Within HISS + one-dimensional multiphonon theory with HSE06 coupling, a H<sub>i</sub>-Sc<sub>Al</sub> pair in w-AlN (net spin 0 μB at charge +1 and 1 μB at charge 0, in a metastable form at charge +1) (remark: one charge is never the lowest (negative U); the carrier moves to other atoms on the way, and a lower barrier may exist; one vibration describes it poorly; other routes probably dominate; such values missed their lab check badly, and real capture can be far faster) is found to have a direct non-radiative multiphonon capture cross-section for electrons at 300 K, defect initially in charge state +1 of 4.3e-19 cm².
Fe<sub>La</sub> in hexagonal La<sub>2</sub>O<sub>3</sub> (P-3m1) (net spin 4 μB at charge -1 and 3 μB at charge -2) was studied in DD-r2SCAN + one-dimensional multiphonon theory with HSE06 coupling (remark: it has rearranged away from the named sites; a real capture probably passes through an excited state; one vibration describes it poorly; from an extrapolated curve; such values missed their lab check badly, and real capture can be far faster), where its direct non-radiative multiphonon capture cross-section for electrons at 300 K, defect initially in charge state -1 equals 6.9e-17 cm².
Within r2SCAN + one-dimensional multiphonon theory with HSE06 coupling, interstitial O in HfZrO4 (Pc) (net spin 1 μB at charge +1 and 0 μB at charge 0) (remark: one charge is never the lowest (negative U); the host also self-traps holes; from an extrapolated curve; depends on where the coupling is taken; such values missed their lab check badly, and real capture can be far faster) is found to have a direct nonradiative multiphonon hole capture cross section at T = 300 K, initial charge state 0 of 6.1e-18 cm².
Within HISS + one-dimensional multiphonon theory with HSE06 coupling, Pd<sub>Sn</sub> in tetragonal rutile SnO<sub>2</sub> (net spin 0 μB at charge 0 and 1 μB at charge -1) (remark: the carrier changes its orbital on the way; other routes probably dominate; such values missed their lab check badly, and real capture can be far faster) is found to have a direct nonradiative multiphonon hole capture cross section at T = 300 K, initial charge state -1 of 1.2e-24 cm².
O<sub>i</sub> in baddeleyite (ZrO<sub>2</sub>) (net spin 1 μB at charge +1 and 0 μB at charge 0) was studied in HSE06 + one-dimensional multiphonon theory (remark: one charge is never the lowest (negative U); one vibration describes it poorly; the host also self-traps holes; from an extrapolated curve; such values missed their lab check badly, and real capture can be far faster), where its direct nonradiative multiphonon hole capture cross section at T = 300 K, initial charge state 0 equals 1.3e-15 cm², its direct nonradiative multiphonon hole capture cross section at T = 150 K, initial charge state 0 equals 1.5e-15 cm², its direct nonradiative multiphonon hole capture cross section at T = 450 K, initial charge state 0 equals 1.2e-15 cm², its nonradiative hole capture coefficient at 300 K, direct multiphonon emission, for a centre initially in charge state 0 equals 8.1e-09 cm³/s and its E<sub>a</sub>(σ<sub>p</sub>) near 300 K, q = 0 before capture equals 0.00 eV.
Within r2SCAN + one-dimensional multiphonon theory with HSE06 coupling, a H<sub>i</sub>-Sn<sub>Hf</sub> pair in monoclinic HfO<sub>2</sub> (P2<sub>1</sub>/c) (net spin 0 μB at charge +1 and 1 μB at charge 0) (remark: one charge is never the lowest (negative U); from an extrapolated curve; near or past the s-wave limit, so it only shows fast capture; such values missed their lab check badly, and real capture can be far faster) is found to have a direct non-radiative multiphonon capture cross-section for electrons at 300 K, defect initially in charge state +1 of 4.9e-13 cm².
Within HISS + one-dimensional multiphonon theory with HSE06 coupling, a P<sub>Si</sub>-P<sub>Si</sub> pair in β-Si<sub>3</sub>N<sub>4</sub> (net spin 1 μB at charge +1 and 0 μB at charge 0, in a metastable form at charge +1) (remark: it has rearranged away from the named sites; one charge is never the lowest (negative U); from an extrapolated curve; such values missed their lab check badly, and real capture can be far faster) is found to have a direct nonradiative multiphonon hole capture cross section at T = 300 K, initial charge state 0 of 1.2e-17 cm².
Be<sub>Al</sub> in alpha-Al<sub>2</sub>O<sub>3</sub> (net spin 2 μB at charge +1 and 1 μB at charge 0) was studied in HISS + one-dimensional multiphonon theory with HSE06 coupling (remark: such values missed their lab check badly, and real capture can be far faster), where its direct nonradiative multiphonon hole capture cross section at T = 300 K, initial charge state 0 equals 4.5e-15 cm².
Within HSE06 + one-dimensional multiphonon theory, a P<sub>Si</sub>-C<sub>O</sub> pair in alpha-quartz SiO<sub>2</sub> (P3<sub>2</sub>21) (net spin 1 μB at charge 0 and 0 μB at charge -1) (remark: depends on where the coupling is taken; such values missed their lab check badly, and real capture can be far faster) is found to have a direct non-radiative multiphonon capture cross-section for electrons at 300 K, defect initially in charge state 0 of 2.9e-19 cm², a direct non-radiative multiphonon capture cross-section for electrons at 150 K, defect initially in charge state 0 of 1.7e-19 cm², a direct non-radiative multiphonon capture cross-section for electrons at 450 K, defect initially in charge state 0 of 7e-19 cm², a C<sub>n</sub> (300 K, direct multiphonon capture, defect charge q = 0 before capture) of 4.8e-12 cm³/s and a local Arrhenius activation energy of the electron-capture cross-section σ<sub>n</sub> at about 300 K, trap charge 0 before capture of 0.04 eV.
Within r2SCAN + one-dimensional multiphonon theory with HSE06 coupling, Re<sub>Ti</sub> in rutile TiO<sub>2</sub> (P4<sub>2</sub>/mnm) (net spin 1 μB at charge +2 and 2 μB at charge +1, in a metastable form at charge +1) (remark: depends on the cell's size; the host also self-traps holes; from an extrapolated curve; depends on where the coupling is taken; such values missed their lab check badly, and real capture can be far faster) is found to have a direct nonradiative multiphonon hole capture cross section at T = 300 K, initial charge state +1 of 1.1e-17 cm².
Within HSE06 + one-dimensional multiphonon theory, a H<sub>i</sub>-Si<sub>C</sub> pair in 4H-SiC (P6<sub>3</sub>mc) (on the hexagonal site of C, net spin 1 μB at charge 0 and 0 μB at charge -1, in a metastable form at charge -1) (remark: one charge is never the lowest (negative U); other routes probably dominate; such values missed their lab check badly, and real capture can be far faster) is found to have a direct nonradiative multiphonon hole capture cross section at T = 300 K, initial charge state -1 of 3.3e-17 cm², a direct nonradiative multiphonon hole capture cross section at T = 150 K, initial charge state -1 of 5.5e-17 cm², a direct nonradiative multiphonon hole capture cross section at T = 450 K, initial charge state -1 of 3.3e-17 cm², a nonradiative hole capture coefficient at 300 K, direct multiphonon emission, for a centre initially in charge state -1 of 3e-10 cm³/s and an E<sub>a</sub>(σ<sub>p</sub>) near 300 K, q = -1 before capture of -0.01 eV.
N<sub>O</sub> in cubic Sc<sub>2</sub>O<sub>3</sub> (net spin 1 μB at charge +2 and 0 μB at charge +1) was studied in r2SCAN + one-dimensional multiphonon theory with HSE06 coupling (remark: such values missed their lab check badly, and real capture can be far faster), where its direct nonradiative multiphonon hole capture cross section at T = 300 K, initial charge state +1 equals 8.3e-19 cm².